formula  symmetry  case  theory  remark  E_f [eV]
Cd2S5SeZn4  Cm, #8  neutral interstitial Li atom (Li_i), 36-atom cell, from the pure elements  PBEsol  -  -0.11
CoMo6Ti  C2/m, #12  neutral Co-on-Mo antisite defect (Co_Mo) (next to 2 Co, 10 Mo and 2 Ti), 24-atom cell, from the pure elements  HSE06  doubtful: it includes the strain energy of another functional's geometry  0.11
As5Ga3In3P  Pm, #6  neutral As vacancy (V_As) (site 2 of 5), 24-atom cell, from the pure elements  PET-OMat-S (machine-learned potential)  -  2.58
Ge4S3Sn3Te4  Cm, #8  neutral S-on-Te antisite defect (S_Te) (site 3 of 4), 42-atom cell, from the pure elements  LDA  doubtful: it includes the strain energy of another functional's geometry  -0.20
N6Nb4TaV  R3, #146  neutral Ta vacancy (Vac_Ta), 48-atom cell, from the pure elements  r2SCAN  -  2.64
Ni5Ge3  P63/mcm  neutral Ni vacancy (5-fold site), 32-atom cell, Ni-rich  r2SCAN  -  0.28
Cd2O5U  C2/c, #15  neutral O vacancy (V_O) (site 3 of 3), 32-atom cell, from the pure elements  PBEsol  -  3.21
Mo5N4Ti2V  Pmm2, #25  neutral Ti-on-Mo antisite defect (Ti_Mo) (site 1 of 5), 24-atom cell, from the pure elements  LAK  doubtful: it includes the strain energy of another functional's geometry  -1.64
Au2Mg3Zr  Pmc2_1, #26  neutral Mg vacancy (V_Mg) (next to 5 Au and 8 Mg), 24-atom cell, from the pure elements  PET-OMat-S (machine-learned potential)  -  0.73
Ca2InGaN2  P4mm  neutral Ga vacancy, 24-atom cell, from the pure elements  PET-MAD-S 1.6 (machine-learned potential)  -  2.46
Hf2N4NbZr  P4/mmm, #123  neutral Nb vacancy (V_Nb), 32-atom cell, from the pure elements  PET-OMat-S (machine-learned potential)  -  0.47
BGeNb2  P6_3/mmc, #194  neutral Ge-on-B antisite defect (Ge_B), 32-atom cell, from the pure elements  SCAN  doubtful: it includes the strain energy of another functional's geometry  2.20